DFT results

1. Pd6AuBi3 (C2/m): r2SCAN meta-GGA volume 19.9 Å³/atom
2. monoclinic P1 S5 Y5 (#12): r2SCAN meta-GGA volume 23.3 Å³/atom
3. monoclinic Rb3 Se6 Tm1 Y2 (#12): r2SCAN+rVV10 volume 29.8 Å³/atom
4. hexagonal Ba1 Sb1 (#189): r2SCAN+rVV10 volume 42.9 Å³/atom
5. tetragonal F4 Na2 Sr1 (#141): r2SCAN meta-GGA volume 14.1 Å³/atom
6. YCoAl4 (Cmcm): r2SCAN meta-GGA volume 17.0 Å³/atom
7. tetragonal C1 Ge2 Mo2 Y1 (#123): r2SCAN meta-GGA volume 16.2 Å³/atom
8. rhombohedral Li3 Sc3 Te8 Ti1 (#166): r2SCAN+rVV10 volume 26.8 Å³/atom
9. orthorhombic Ce3 Pd4 Si4 (#71): r2SCAN meta-GGA volume 19.8 Å³/atom
10. rhombohedral Mo1 Zn1 Zr1 (#166): r2SCAN meta-GGA volume 17.6 Å³/atom
11. tetragonal B2 Ca1 Co1 Ni1 (#119): r2SCAN meta-GGA volume 12.2 Å³/atom
12. Zr3TiBi2 (Immm): r2SCAN meta-GGA volume 22.9 Å³/atom